* diphosphorus trisulfide in Pnma, No. 62: PBE+D3(BJ) volume per atom 19.3 Å³/atom